[HSE06] orthorhombic KBa2BiO5 (Immm, #71), (010) in-plane biaxial strain of -1.5%: calculated minimum direct energy gap = 3.238 eV, strain energy E_s = 4.731 meV/atom, mean biaxial stress (tension positive) = -2.746 GPa
[mTASK] monoclinic Cs2Na3Br5 (C2/m, #12): calculated bandgap energy = 8.4 eV
[PBEsol] tetragonal Co3Ga (I4/mmm, #139), lattice fixed to that of Rh3Ga: mean nearest-neighbor separation = 2.670 angstrom, average nearest-neighbor distance at the 12-coordinate Co site = 2.685 angstrom
[PET-OMat-S (machine-learned potential)] orthorhombic SnGeSi3 (Imm2, #44): mean atomic volume = 24 Å³/atom
[BEEF-vdW] TaNiB (Cmcm), at 8 GPa: calculated bandgap energy = 0.0 eV
[r2SCAN] orthorhombic Mg3Y3Hg3TlIn2 (Imm2, #44), [010], [001] shear strain component = +1.5%: DOS near E_F (about ±0.4 eV) = 0.307 states/eV per atom, strain energy E_s = 0.338 meV/atom, τ_shear = 0.326 GPa
[r2SCAN] tetragonal V2Cu3 (I4/mmm, #139): crystallographic density D_x = 7.987 g/cm³, mean nearest-neighbor separation = 2.521 angstrom, cell parameter a = 2.521 angstrom, cell parameter along the c axis = 19.14 angstrom, average nearest-neighbor distance at the 12-coordinate Cu site = 2.576 angstrom
[MS1] monoclinic Fe3Cu2Co2 (C2/m, #12) (remark: doubtful: it includes the strain energy of another functional's geometry): formation enthalpy = 0.1 eV/atom